Computed values

DFT-r2SCAN gives YB2C (Pmma) (in the unit cell of UB2C) a DOS near E_F (about ±0.2 eV) of 0.230 states/eV per atom.